First-principles data

perovskite SrTiO3 with 1 Al for Ti and 1 Ta for Ti in 8 formula units, lowest arrangement found, stress-free, space group Pm, pseudocubic axes a ≤ b ≤ c, single domain at 0 K and fixed strain by DFT (LDA) (remark: the same calculation in r2SCAN+rVV10 missed its lab check; functionals disagree over twofold along one direction; the cell is polar, so this may be a frozen ferroelectric's response; omits the quantum motion that keeps real SrTiO3 non-polar) → mean zero-frequency dielectric permittivity ε(0) 157, static dielectric constant along a 141, static permittivity ε_b 146, static relative permittivity along the c axis 184
epsilon-AuSn2, crystal structure from r²SCAN, cell edges a, b, c in order of increasing length by LAK → ρ₀λ product along a (constant mean free path approximation) 25.8 ×10⁻¹⁶ Ω m², ρλ along the b axis at constant λ 27.6 ×10⁻¹⁶ Ω m², ρ₀λ product along c (constant mean free path approximation) 37.9 ×10⁻¹⁶ Ω m², ρ_0λ from the directionally averaged conductivity in the constant-mean-free-path approximation 29.6 ×10⁻¹⁶ Ω m²
gas-phase reaction GaH2(CF3) → GaH + CHF3 by ωB97M-V//PBE0-D3(BJ) (remark: not checked against measurements) → molar enthalpy of reaction, Δ_rH_m, at 298 K 30.9 kJ/mol, Gibbs energy change on reaction at 298 K and 1 bar -5 kJ/mol, Gibbs energy change on reaction at 500 K and 1 bar -29 kJ/mol, Gibbs energy change on reaction at 700 K and 1 bar -52 kJ/mol
the gas-phase addition MoO2Br2 + BH3 → MoH(O)(BH2O)Br2 by ωB97M-V//ωB97X-D3(BJ) (remark: not checked against measurements) → ΔH_TS (298 K, singlet, step 2 of 2, vs. separated reactants) -60.4 kJ/mol
Al(CH3)Cl2(a) → Al(CH3)Cl(a) + Cl(a) on the Al-terminated (110) face of Al3Ta by harmonic transition-state theory on optB88-vdW//rev-vdW-DF2 (remark: the same calculation in rev-vdW-DF2 missed its lab check on barriers) → log10(k_f/s⁻¹) at 200 °C 7.7, log10(k_f/s⁻¹) at 300 °C 8.6, log10(k_f/s⁻¹) at 400 °C 9.3, log10 of the reverse rate constant in s⁻¹ at 300 °C, per site at unit coverages 12.3, log10 of the reaction probability per incident gas molecule at 300 °C 0.0
low-density amorphous structure of InGaZnO4 at 5.24 grams per cubic centimetre, O atom (bonded to 2 In and 2 Zn; 1.77 Å from the defect) at interstitial H (charge +1; as a hydroxyl; nearest metals Zn at 2.4 Å, Zn at 2.4 Å, In at 2.7 Å, In at 2.7 Å and In at 2.7 Å) by HSE06 on r2SCAN geometries (remark: such values missed their lab check; a learned potential made the glass; the sign means little, as η is near 1) → electric quadrupole coupling constant C_Q of the O-17 nucleus 1.58 MHz
m-O2Zr, Zr-site Al complexed with a missing O atom, energetically preferred configuration in each charge state by DFT-HSE06 (remark: the supercell may bias an open shell's anisotropy; not checked against measurements) → formation energy sensitivity to equibiaxial tensile strain in the (001) plane for the defect with charge 0, ∂E_form/∂ε 108 meV/%, dE_f/dε (uniaxial stress ∥ [100], tensile ε > 0, q = 0) 13 meV/%
one Ne atom on free-standing monolayer 1H-MoS2 with O in place of one S of the upper face by rev-vdW-DF2 on r2SCAN+rVV10 geometries (remark: r2SCAN+rVV10 missed its lab check on the few such cases measured; bonds of the sheet break open; new bonds form within the sheet; partly strain, at r2SCAN+rVV10's lattice constant) → permeation TS energy (gas-phase reference) 8.43 eV
clean (0001) facet of Ru, reaction Ti(NMe2)4 → Ti(NMe2)3* + NMe2* (Ti(NMe2)4 = tetrakis(dimethylamido)titanium) at a full inhibitor layer of butanethiol (bound by BuSH → C4H9S* + ½ H2; 5.7 per nm²), 10 Pa gas pressure, 1.57 nm² cell by transition-state theory on rev-vdW-DF2//r2SCAN+rVV10 (remark: not checked against measurements; a surface atom is drawn up, over an unknown barrier; from a constrained structure, not a true saddle; the final products' energy is unknown; the top may be a constrained point on the way into the layer; with estimated vibrations) → log₁₀ of the net reaction rate per surface site (s⁻¹) at 150 °C, side reactions ignored -89.6, log₁₀ of the net reaction rate per surface site (s⁻¹) at 250 °C, side reactions ignored -73.8, log₁₀ of the net reaction rate per surface site (s⁻¹) at 350 °C, side reactions ignored -63.0
*Si₂Cl₆ → *SiCl₂SiCl₃ + *Cl on the Co/Si-terminated CoSi(100) facet by harmonic transition-state theory on RPBE//rev-vdW-DF2 → log10 of the reaction probability per incident gas molecule at 300 °C -7.4
Cl on O's site in amorphous In-Ga oxide (In:Ga = 3:1), at an O site originally bonded to Ga at 1.97 Å, In at 2.12 Å, In at 2.19 Å, In at 2.32 Å by HISS (remark: a learned potential made the glass; not checked against measurements; one site in one model) → ΔE for filling V_O with ½Cl2 (q = +2 → +1, E_F = E_CBM, negative if favorable) -1.01 eV
SiTi [Pnma], free-standing wire, 0.45 nm across and running along [010],, 4 atoms per unit cell, composition Ti2Si2 by DFT-r2SCAN → fraction of bulk bonds broken in the ideal cut (bond cutoff 3.08 Å) 50 %, fraction of atoms with CN < CN_bulk in the ideal bulk-truncated structure 100 %
gaseous HfF4(PH3)⁻, doublet, anion of: tetrafluoro(phosphine)hafnium by ωB97X-D3(BJ) → ∠(F–Hf–P)_max 142 degrees
H2 adsorbed on Mo(110)-(2×1)-O with 0.5 ML O in threefold hollows, adsorbed as the whole molecule, 0.89 per square nanometre by RPBE → shortest H-Mo bond length between adsorbate and surface 1.98 Å
an isolated pair of neutral Ru and Re atoms, lowest electronic state found by scalar-relativistic r2SCAN → energy gap between the two lowest electronic configurations found at 0.35 Å 0.80 eV, energy gap between the two lowest electronic configurations found at 0.4 Å 0.08 eV, energy gap between the two lowest electronic configurations found at 0.45 Å 0.33 eV, energy gap between the two lowest electronic configurations found at 0.5 Å 0.91 eV, energy gap between the two lowest electronic configurations found at 0.6 Å 0.17 eV, energy gap between the two lowest electronic configurations found at 0.7 Å 0.73 eV
2H-AlN, Al-site Mg complexed with a missing N atom, charge 0, atom: Mg with 3 N at 2.01 to 2.03 Å, part of the defect by PBEsol ΔSCF on r2SCAN geometries (remark: such values missed their lab check, which had only other elements; the frozen core may make Mg's shifts 10 to 20% too large) → Mg 2p core-level shift with respect to Mg_Al in the -1 charge state 0.97 eV